Computed values

compound  space group  theory  result  measured
anhydrous beryllium sulfate  I-4, tetragonal  r2SCAN  density 2.50 g/cm³; energy above competing phases -185 meV/atom; cohesive energy 5.00 eV/atom  density = 2.44 g/cm³ (α, tetragonal)
DyAl2Ge2  P-3m1  r2SCAN  density 5.85 g/cm³; energy above competing phases -46 meV/atom; states at Fermi level 0.29 per eV per atom  -
SrPt2Ge2  I4/mmm  r2SCAN  density 10.31 g/cm³; energy above competing phases 68 meV/atom; cohesive energy 4.97 eV/atom; states at Fermi level 0.49 per eV per atom  -
NaCu4Te3  P-6m2, hexagonal  r2SCAN  density 6.20 g/cm³; energy above competing phases 18 meV/atom; cohesive energy 3.20 eV/atom; states at Fermi level 0.41 per eV per atom  -